First-principles data

Compound; Symmetry; Case; Method; Remark; Result
cubic NaLaOsH6; F-43m, No. 216; calcium atom occupying a sodium lattice site, 1/8 substitution; HSE06; doubtful; "total spin moment m_s of the cell 0.250 Bohr magnetons; maximum local spin moment 0.016 Bohr magnetons"
SnPtO4; I41md; (110) surface, 4.6 Å film; LDA; -; EA 6.5 eV
tetragonal GaAl4P2As3 (1 0 0) surface; I-4m2, No. 119; slab thickness = 5.9 Å; PBEsol; -; surface energy γ 0.9 J/m^2
orthorhombic CoSn4 (1 1 0) surface; Ccce, No. 68; slab thickness = 5.4 Å; HSE06; -; DOS near E_F (about ±0.2 eV) 0.428 states/eV per atom
cubic NbCo4Ni; F-43m, No. 216; neutral antisite nickel on the cobalt sublattice, 24 atoms per supercell, pure elements as reference; SevenNet-l3i5 (machine-learned potential); -; defect formation energy -0.3 eV
tetragonal RbK2OsO4; I-4m2, No. 119; -; r²SCAN; -; magnetization M 0.1 μB per atom
tetragonal Zr4TaC4; I4/m, No. 87; -; PBEsol; -; calculated band gap 0.0 eV
TiTaMoAl; P4mm; (110) surface, 11.5 Å film; r²SCAN; -; "average nearest-neighbour interatomic distance 2.699 Å; z_max − z_min of the slab's atomic positions 9.683 Å; shortest interatomic contact 2.627 Å"
orthorhombic Ta2Ti3C5 (0 1 0) surface; Immm, No. 71; slab thickness = 8.7 Å; HSE06; -; work function 3.8 eV
tetragonal Ba2AgSbO6 (1 0 0) surface; I4/m, No. 87; slab thickness = 11.2 Å; HSE03; -; ionization potential 6.4 eV
tetragonal NbOBr3; P-42_1m, No. 113; neutral bromine vacancy (1-fold site), 40 atoms per supercell; LDA; -; "calculated largest eigenvalue gap in the neighborhood of the Fermi level 1.483 eV; calculated energy gap between occupied and unoccupied states 0.186 eV"
Ta2WCu; -; (110) thin film, ~9 Å thick, outermost Cu replaced by Ag; LDA; -; DOS near E_F (about ±0.2 eV) 0.845 states/eV per atom